PBEsol predicts that Zr$_{2}$LiS$_{4}$ (No. 10) has a V/N of 19.7 Å3/atom.